Sn3SiGe4 (space group Amm2), +0.5% biaxial strain in the (100) plane; MACE-MPA-0 (machine-learned potential); strain energy per atom 0.360 meV atom⁻¹; average in-plane stress (σxx + σyy)/2 (tensile > 0) 0.423 GPa
Al4P3As (space group R3m), -0.5% biaxial strain in the (0001) plane; r²SCAN; (0001) out-of-plane strain 0.253 %